Compound & Space group & Functional & Density of electronic states at εF [per eV per atom] \\
\hline
Cu3Zn2 & Fdd2 & DFT (r2SCAN) & 0.22 \\
SrPtBi & Pnma, orthorhombic & r²SCAN+rVV10 & 0.48 \\
MnNiRh3 & Pnma, orthorhombic & DFT (r2SCAN) & 1.07 \\
Sr2Pd3Sn & R-3m, rhombohedral & DFT (r2SCAN) & 0.40 \\
LaYBiAs & R3m, rhombohedral & r²SCAN+rVV10 & 0.11 \\
HfPdCuZn & F-43m, cubic & DFT (r2SCAN) & 0.56 \\
Fe3Pt2 & P4/mmm, tetragonal & DFT (r2SCAN) & 0.63 \\
MgPtZn & Amm2, orthorhombic & DFT (r2SCAN) & 0.24 \\
Zr2In5 & P4/mbm, tetragonal & DFT (r2SCAN) & 0.52 \\
MgMn6Si6 & P6/mmm, hexagonal & DFT (r2SCAN) & 0.44 \\
VWP4 & Cm, monoclinic & DFT (r2SCAN) & 0.32 \\
Ho3Co2Ge4 & C2/m, monoclinic & DFT (r2SCAN) & 0.46 \\
ScRh2Ir & Cmmm, orthorhombic & DFT (r2SCAN) & 0.73 \\
Mg8RhIn2 & Immm & DFT (r2SCAN) & 0.29 \\
Ti2VCo3 & P4/mmm, tetragonal & DFT (r2SCAN) & 0.44 \\
Y2MnZnC & P4/mmm, tetragonal & DFT (r2SCAN) & 0.58 \\
NiMnSe3 & R-3, rhombohedral & DFT (r2SCAN) & 0.16 \\
Sc5Co2Bi & I4/mcm, tetragonal & DFT (r2SCAN) & 0.45 \\
Ra & Im-3m, cubic & DFT (r2SCAN) & 1.02 \\
Sc5MgIn3 & P63/mcm & DFT (r2SCAN) & 0.49 \\
TiFe2Co5 & I4/mmm, tetragonal & DFT (r2SCAN) & 0.81 \\
Ti5Fe4Ag & P4/mmm, tetragonal & DFT (r2SCAN) & 0.52 \\
LaSc2Ga6 & P6/mmm & DFT (r2SCAN) & 0.42 \\
Hf2Ag3Au & P4mm, tetragonal & DFT (r2SCAN) & 0.31 \\